Calculated properties

PBE run on YScGa2N4 in Cm, on the lattice of YScAl2N4 finished: hole effective mass mh* harmonically averaged over directions = 0.642 m_e
LDA run on AlSc5GaN7 in Cm finished: hole effective mass mh* harmonically averaged over directions = 0.467 m_e
PW91 run on BaCaHfTiO6 in I-4 (remark: doubtful) finished: hole effective mass mh* harmonically averaged over directions = 1.239 m_e
PBEsol run on W3MoSe6Te2 in P-6m2 (remark: doubtful: the gap is so narrow that the bands may be inverted) finished: hole effective mass mh* harmonically averaged over directions = 1.166 m_e
GLLB-SC run on Pb3GeO4 in Cm, P = 3 GPa (remark: doubtful) finished: hole effective mass mh* harmonically averaged over directions = 1.013 m_e
GFN1-xTB (tight binding) run on ZrSi5C6 in P3m1 finished: hole effective mass mh* harmonically averaged over directions = 1.228 m_e, elastic stiffness constant C11 = 348.6 GPa, elastic stiffness constant C12 = 110.8 GPa, elastic stiffness constant C13 = 80.73 GPa, elastic stiffness constant C33 = 346.8 GPa
PBEsol run on ordered Zr0.25Ti0.75O2 in P2/m, (100) in-plane biaxial strain of +3%, no out-of-plane cell relaxation finished: hole effective mass mh* harmonically averaged over directions = 2.248 m_e
PBEsol run on Cs2PbSnF6 in P4/mmm finished: hole effective mass mh* harmonically averaged over directions = 0.262 m_e
PBEsol run on YAl2BN4 in Cm, P = 6 GPa finished: hole effective mass mh* harmonically averaged over directions = 0.763 m_e
PBE run on Tl3AsO3 in R3m (remark: doubtful) finished: hole effective mass mh* harmonically averaged over directions = 1.047 m_e
PBE run on Cd5Pb3Te8 in Cm finished: hole effective mass mh* harmonically averaged over directions = 0.793 m_e
r2SCAN run on ottemannite tin sesquisulfide, (010) in-plane biaxial strain of +1% finished: hole effective mass mh* harmonically averaged over directions = 0.733 m_e
r2SCAN run on Mg2GeO4 in P-3m1 finished: hole effective mass mh* harmonically averaged over directions = 4.696 m_e
PBEsol+U run on TaNb2VO10 in Pm, uniaxially strained by -1% along [010] (remark: doubtful: the differences between the cells may be largely numerical noise or rounding) finished: hole effective mass mh* harmonically averaged over directions = 2.683 m_e
r2SCAN run on ordered GeS0.25Se0.75 in Pm finished: hole effective mass mh* harmonically averaged over directions = 0.653 m_e
PBEsol run on La4Zr3O12 in R-3, (0001) in-plane biaxial strain of +1% finished: hole effective mass mh* harmonically averaged over directions = 1.074 m_e, E_strain = 2.758 meV atom⁻¹, mean biaxial stress (tension positive) = 3.407 GPa
PW91 run on Au2BiAsO8 in C2, uniaxially strained by +2% along [100] (remark: doubtful) finished: hole effective mass mh* harmonically averaged over directions = 4.481 m_e
PBEsol run on SrCaSn2O6 in I-42m (remark: doubtful) finished: hole effective mass mh* harmonically averaged over directions = 1.553 m_e
r2SCAN run on TaNb2SbO10 in Pm finished: hole effective mass mh* harmonically averaged over directions = 1.878 m_e
SCAN run on LuInGa2O6 in R3, +1.6% biaxial strain in the (0001) plane (remark: doubtful) finished: hole effective mass mh* harmonically averaged over directions = 2.148 m_e
PBEsol+D3(BJ) run on Ba2Sb2O5 in P21/c, (001) in-plane biaxial strain of +2% (remark: doubtful) finished: hole effective mass mh* harmonically averaged over directions = 1.323 m_e
PBEsol run on GaLuO3 in R32 finished: hole effective mass mh* harmonically averaged over directions = 1.942 m_e
GLLB-SC run on Ga3AlPAs3 in Cm finished: hole effective mass mh* harmonically averaged over directions = 0.190 m_e
WC run on CsCu3S2 in P-3m1, uniaxially strained by -3% along [1-100] finished: hole effective mass mh* harmonically averaged over directions = 0.689 m_e